{"compound": "BaZrNbSe5", "space_group": "C2/m", "method": "r2SCAN+rVV10", "mean atomic volume [A^3/atom]": 27.9}